hybrid DFT (HSE06) run on nitrogen-on-oxygen substitutional defect in InGaZnO4 (amorphous), averaged over 4 sites where the replaced O was coordinated by 2 Ga and 1 Zn (remark: a learned potential made the glass; not checked against measurements, and a related check on crystals missed; a single hole may be bound too weakly) finished: (0/−) acceptor level below the conduction band = 0.66 eV, (0/−) acceptor level above the valence band = 1.88 eV